PBE+D3 predicts that trigonal Zn8S3Se3Te2 (space group P3m1, No. 156) has a V/N of 23.4 Å³/atom.